DFT results

| Compound | Space group | Theory | Formation energy [eV/atom] |
|---|---|---|---|
| InAgZr₂ | Pmmm | LAK | -0.10 |